Computed values

LAK ΔSCF on r2SCAN geometries gives a Hf atom (bonded to 6 O at 2.04 to 2.23 Å; 2.1 Å from the defect's centre; 3.2 Å into the monoclinic HfO2(010) from the electrode's outer plane) at an O vacancy (4.4 Å into the monoclinic HfO2(010) from the electrode's outer plane) in a stack of Mo(110)/m-HfO2(010)/Mo(110) stack with 5.6 extra O atoms per nm² (remark: atoms' shifts narrowly missed their lab check; one small model of the interface; the oxide's binding energies are probably too high) a shift in Hf 4f core-electron binding energy (CEBE) on going from HfF4 gas (vacuum-level zero) to the solid (Fermi-level zero) of -9.22 eV.
PBEsol ΔSCF on r2SCAN geometries gives a Hf atom (bonded to 6 O at 2.01 to 2.78 Å, 1 F at 2.14 Å and 1 N at 2.73 Å; bonded to the added F; 2.8 Å into the amorphous HfO2 from the electrode's outer plane) at F on O's site (2.0 Å into the amorphous HfO2 from the electrode's outer plane) in a stack of amorphous HfO2 between TiN(001) electrodes (remark: atoms' shifts narrowly missed their lab check; one small model of the interface; the stack has a lower, rebuilt form; a final state screened by an electron from the metal, up to 1 eV under the poorly screened one; the oxide's binding energies are probably too high) a shift in Hf 4f core-electron binding energy (CEBE) on going from HfF4 gas (vacuum-level zero) to the solid (Fermi-level zero) of -7.75 eV.
LAK ΔSCF on r2SCAN geometries gives a Hf atom (bonded to 6 O at 2.06 to 2.36 Å and 1 N at 2.51 Å; 2.6 Å from the defect's centre; 2.9 Å into the amorphous HfO2 from the electrode's outer plane) at H on O's site (1.9 Å into the amorphous HfO2 from the electrode's outer plane) in a stack of a-HfO2 between two TaN(001) contacts (4.8 extra O/nm²) (remark: atoms' shifts narrowly missed their lab check; one small model of the interface; the stack has a lower, rebuilt form; includes a wider rearrangement of the stack; atoms move off their sites; the oxide's binding energies are probably too high) a shift in Hf 4f core-electron binding energy (CEBE) on going from HfF4 gas (vacuum-level zero) to the solid (Fermi-level zero) of -7.95 eV.
PBEsol ΔSCF on r2SCAN geometries gives a Hf atom (bonded to 6 O at 2.00 to 2.30 Å; bonded to the added O; 2.7 Å into the amorphous HfO2 from the electrode's outer plane) at interstitial O (1.8 Å into the amorphous HfO2 from the electrode's outer plane) in a stack of Ti3AlC(001)/a-HfO2/Ti3AlC(001) stack (remark: atoms' shifts narrowly missed their lab check; one small model of the interface; the stack's own moments are left out; a final state screened by an electron from the metal, up to 1 eV under the poorly screened one; the oxide's binding energies are probably too high) a shift in Hf 4f core-electron binding energy (CEBE) on going from HfF4 gas (vacuum-level zero) to the solid (Fermi-level zero) of -8.49 eV.